Simulation summary

Formula  Symmetry  System  Functional  Remark  D(E) averaged from about 0.2 eV below to about 0.2 eV above E$_{F}$ [states/eV per atom]
NiCu$_{4}$Al$_{2}$  #8  (010) slab, 3.6-Å-thick slab  r2SCAN meta-GGA  doubtful  0.515